{"compound": "monoclinic ZrO2", "space_group": "P21/c", "system": "Ca on Zr's site next to Ti on Zr's site, charge -1, spin 1/2, about C1 symmetry, nucleus: O with 3 Zr at 2.16 to 2.20 Å and 1 O at 2.17 Å, with the most spin", "method": "PBEsol on HSE06 geometries", "remark": "this charge is never the stable one", "isotropic ¹⁷O hyperfine coupling a [MHz]": -45.0, "axial ¹⁷O hyperfine coupling b (A∥ = a + 2b) [MHz]": -78.2, "quadrupole coupling eQVzz/h of ¹⁷O [MHz]": -7.13, "net spin on the atom (in its Voronoi cell) [electrons]": 0.501}
{"compound": "sapphire (alumina)", "system": "Tc atom occupying an Al lattice site, charge +2, spin 1, about C1 symmetry, nucleus: O with 3 Al at 1.88 to 2.04 Å and 1 Tc at 1.93 Å, 1.93 Å from the atom with the most spin", "method": "HSE06", "isotropic ¹⁷O hyperfine coupling a [MHz]": -3.79, "axial ¹⁷O hyperfine coupling b (A∥ = a + 2b) [MHz]": 5.44, "quadrupole coupling eQVzz/h of ¹⁷O [MHz]": -3.02, "field-gradient asymmetry η": 0.73, "net spin on the atom (in its Voronoi cell) [electrons]": 0.125, "net s spin on the atom (in its PAW sphere) [electrons]": 0.001}
{"compound": "wurtzite ZnO", "space_group": "P63mc", "system": "Os on Zn's site, charge +1, spin 3/2, about Cs symmetry, nucleus: O with 3 Zn at 1.95 to 2.07 Å and 1 Os at 1.96 Å, 1.96 Å from the atom with the most spin, mean of 2 alike", "method": "DD-PBE0 on HSE06 geometries", "remark": "the ground state is unsure", "isotropic ¹⁷O hyperfine coupling a [MHz]": -10.4, "axial ¹⁷O hyperfine coupling b (A∥ = a + 2b) [MHz]": 3.84, "net spin on the atom (in its Voronoi cell) [electrons]": 0.191}
{"compound": "rutile TiO2", "space_group": "P42/mnm", "system": "interstitial H next to interstitial H, charge 0, spin 1, about C1 symmetry, nucleus: O with 3 Ti at 1.87 to 2.03 Å, 7.12 Å from the atom with the most spin", "method": "DD-PBE0 on HSE06 geometries", "isotropic ¹⁷O hyperfine coupling a [MHz]": 2.67, "axial ¹⁷O hyperfine coupling b (A∥ = a + 2b) [MHz]": -1.27, "net spin on the atom (in its Voronoi cell) [electrons]": 0.013}
{"compound": "zircon-type ZrSiO4", "system": "complex of H at an interstitial site and an O monovacancy, charge 0, spin 1/2, about Cs symmetry, nucleus: O with 1 Si at 1.63 Å and 2 Zr at 2.18 to 2.20 Å, 2.18 Å from the atom with the most spin", "method": "DD-PBE0 on HSE06 geometries", "remark": "this charge is never the stable one", "isotropic ¹⁷O hyperfine coupling a [MHz]": 8.97, "axial ¹⁷O hyperfine coupling b (A∥ = a + 2b) [MHz]": -1.58, "net spin on the atom (in its Voronoi cell) [electrons]": 0.043}
{"compound": "monoclinic HfO2", "space_group": "P21/c", "system": "Sn on Hf's site next to Sn on Hf's site, charge +1, spin 1/2, about C1 symmetry, nucleus: O with 3 Hf at 2.03 to 2.16 Å, 2.83 Å from the atom with the most spin", "method": "DD-PBE0 on HSE06 geometries", "isotropic ¹⁷O hyperfine coupling a [MHz]": -6.11, "axial ¹⁷O hyperfine coupling b (A∥ = a + 2b) [MHz]": -8.14, "quadrupole coupling eQVzz/h of ¹⁷O [MHz]": -1.18, "net spin on the atom (in its Voronoi cell) [electrons]": 0.046}
{"compound": "rutile tin dioxide", "system": "Ru atom occupying a Sn lattice site, charge +1, spin 3/2, about D2h symmetry, nucleus: O with 3 Sn at 2.06 to 2.07 Å, 4.25 Å from the atom with the most spin, mean of 8 alike", "method": "r²SCAN on HSE06 geometries", "remark": "in a test radical the isotropic part was over 25% off the all-electron value", "isotropic ¹⁷O hyperfine coupling a [MHz]": -0.49, "axial ¹⁷O hyperfine coupling b (A∥ = a + 2b) [MHz]": -0.34}
{"compound": "HZO", "space_group": "Pc", "system": "complex of H at an interstitial site and a W atom occupying a Hf lattice site, polar orthorhombic phase, Hf and Zr in alternate (001) planes, charge +1, spin 1, about C1 symmetry, nucleus: O with 1 W at 2.07 Å, 2 Zr at 2.14 to 2.26 Å and 1 Hf at 2.24 Å, 2.07 Å from the atom with the most spin", "method": "r²SCAN on HSE06 geometries", "remark": "in a test radical the isotropic part was over 25% off the all-electron value", "isotropic ¹⁷O hyperfine coupling a [MHz]": -3.18, "axial ¹⁷O hyperfine coupling b (A∥ = a + 2b) [MHz]": 2.55}
{"compound": "cubic yttrium oxide", "space_group": "Ia-3", "system": "complex of an Y monovacancy and a Si atom occupying an Y lattice site, charge -1, spin 1/2, on the Y site with 6 O at a mean 2.28 Å and the Y site with 6 O at a mean 2.28 Å, about C1 symmetry, nucleus: O with 1 Si at 1.68 Å and 3 Y at 2.53 to 2.87 Å, 2.72 Å from the atom with the most spin", "method": "PBEsol on HSE06 geometries", "remark": "this charge is never the stable one", "isotropic ¹⁷O hyperfine coupling a [MHz]": -9.41, "axial ¹⁷O hyperfine coupling b (A∥ = a + 2b) [MHz]": -16.4, "quadrupole coupling eQVzz/h of ¹⁷O [MHz]": -3.33, "net spin on the atom (in its Voronoi cell) [electrons]": 0.103}
{"compound": "tetragonal hafnium silicate", "space_group": "I4_1/amd", "system": "complex of H at an interstitial site and a F atom occupying an O lattice site, charge +1, spin 1/2, about C1 symmetry, nucleus: O with 1 Si at 1.61 Å and 2 Hf at 2.15 to 2.25 Å, 2.06 Å from the atom with the most spin", "method": "HSE06", "remark": "this charge is never the stable one", "isotropic ¹⁷O hyperfine coupling a [MHz]": -46.7, "axial ¹⁷O hyperfine coupling b (A∥ = a + 2b) [MHz]": -15.2, "quadrupole coupling eQVzz/h of ¹⁷O [MHz]": -3.00, "field-gradient asymmetry η": 0.75, "net spin on the atom (in its Voronoi cell) [electrons]": 0.084, "net s spin on the atom (in its PAW sphere) [electrons]": 0.006}
{"compound": "beta-gallium oxide", "system": "complex of an In atom occupying a Ga lattice site and a Fe atom occupying a Ga lattice site, charge 0, spin 5/2, on the Ga site with 6 O at a mean 2.00 Å and the Ga site with 6 O at a mean 2.00 Å, about C1 symmetry, nucleus: O with 3 Ga at 1.86 to 2.09 Å and 1 Fe at 2.07 Å, 2.07 Å from the atom with the most spin", "method": "HSE06", "isotropic ¹⁷O hyperfine coupling a [MHz]": -9.89, "axial ¹⁷O hyperfine coupling b (A∥ = a + 2b) [MHz]": -2.97, "quadrupole coupling eQVzz/h of ¹⁷O [MHz]": -2.71, "field-gradient asymmetry η": 0.38, "net spin on the atom (in its Voronoi cell) [electrons]": 0.085, "net s spin on the atom (in its PAW sphere) [electrons]": 0.006}
{"compound": "rutile germanium dioxide", "space_group": "P4_2/mnm", "system": "complex of a Ga atom occupying a Ge lattice site and a Ga atom occupying a Ge lattice site, charge 0, spin 1, about Cs symmetry, nucleus: O with 2 Ge at 1.96 to 2.02 Å and 1 Ga at 2.08 Å, 3.0 Å from the atom with the most spin", "method": "r²SCAN on HSE06 geometries", "remark": "in a test radical the isotropic part was over 25% off the all-electron value", "isotropic ¹⁷O hyperfine coupling a [MHz]": -34.9, "axial ¹⁷O hyperfine coupling b (A∥ = a + 2b) [MHz]": -44.5}
{"compound": "alpha-quartz silica", "space_group": "P3_221", "system": "complex of a Zr atom occupying a Si lattice site and a F atom occupying an O lattice site, charge 0, spin 1/2, about C1 symmetry, nucleus: O with 2 Si at 1.62 Å, 3.36 Å from the atom with the most spin", "method": "DD-PBE0 on HSE06 geometries", "remark": "this charge is never the stable one", "isotropic ¹⁷O hyperfine coupling a [MHz]": -99.5, "axial ¹⁷O hyperfine coupling b (A∥ = a + 2b) [MHz]": -4.79, "quadrupole coupling eQVzz/h of ¹⁷O [MHz]": -5.76, "net spin on the atom (in its Voronoi cell) [electrons]": 0.070}
{"compound": "MgO", "space_group": "Fm-3m", "system": "Nb on Mg's site, charge +1, spin 1, about D4h symmetry, nucleus: O with 6 Mg at 2.07 to 2.11 Å, 4.71 Å from the atom with the most spin, mean of 8 alike", "method": "PBEsol on HSE06 geometries", "isotropic ¹⁷O hyperfine coupling a [MHz]": -0.49, "axial ¹⁷O hyperfine coupling b (A∥ = a + 2b) [MHz]": -0.15, "quadrupole coupling eQVzz/h of ¹⁷O [MHz]": 0.12, "net spin on the atom (in its Voronoi cell) [electrons]": 0.001}
{"compound": "orthorhombic disilicon dinitride oxide", "space_group": "Cmc2_1", "system": "complex of a P atom occupying a Si lattice site and an Al atom occupying a Si lattice site, charge +1, spin 1/2, about C1 symmetry, nucleus: O with 2 Si at 1.61 to 1.64 Å, 2.65 Å from the atom with the most spin", "method": "r²SCAN on HSE06 geometries", "remark": "in a test radical the isotropic part was over 25% off the all-electron value", "isotropic ¹⁷O hyperfine coupling a [MHz]": -9.82, "axial ¹⁷O hyperfine coupling b (A∥ = a + 2b) [MHz]": -5.24}